An O atom (bonded to 1 In, 1 Ga and 1 Zn; 3.08 Å from the defect) at an O vacancy holding one H (charge +1; as H on metal; the missing O was bonded to 2 In and 1 Ga; nearest metals Ga at 1.9 Å, In at 2.3 Å, In at 2.6 Å, Zn at 2.8 Å and In at 3.1 Å) in InGaZnO4 quenched into the amorphous state at 270 K ps⁻¹ was studied in DFT-r2SCAN (remark: not checked against measurements; a learned potential made the glass; without the cell's charged background, about 0.2 eV higher per unit of positive charge; with the core hole its sign may differ), where its initial-state contribution to the O 1s binding energy shift from the average over O atoms in the defect-free film equals 0.09 eV and its change in the atom's initial-state O 1s binding energy on introducing the defect equals 0.27 eV.
The reaction O-Hf(NEtMe)3* + AcOH → O-Hf(NEtMe)2(OAc)* + HNEtMe (co-reactant's ligand exchange; following O-H* + Hf(NEtMe)4 → O-Hf(NEtMe)3* + HNEtMe; the grafted Hf is bonded to one O and one OH of the surface) on α-cristobalite SiO2(101) with 4.9 single silanols per nm² (1.63 nm² cell) was studied in HSE06-D3(BJ)//r2SCAN+rVV10 (remark: not checked against measurements), where its adsorption energy before reaction (negative if bound) equals -0.87 eV and its reaction energy from separated reactants to separated products, best site found equals -1.18 eV.